Simulation summary

According to the study of a defect (r2SCAN+rVV10, along one configuration coordinate), P on S's site in K3NbS4 (Pnma) has a defect's Huang-Rhys factor of 12.7.
At the r2SCAN+rVV10 level, substitutional Se on the Br site in RbPbBr3 (Cmcm) shows a defect's Huang-Rhys factor of 71.7 and a room-temperature width of the acceptor's emission band of 0.51 eV.
According to DFT (r2SCAN), Sc on Zr's site in Zr2ON2 (Iba2) has a defect's Huang-Rhys factor of 7.0.
According to r2SCAN+rVV10, substitutional In on the Sn site in ThSnI6 (P-31c) has a defect's Huang-Rhys factor of 32.3 and a room-temperature width of the emission band of 0.37 eV.
According to the study of a defect (r2SCAN, along one configuration coordinate), substitutional Nb on the W site in BiAuW2O8 (C2/c) has a defect's Huang-Rhys factor of 19.7.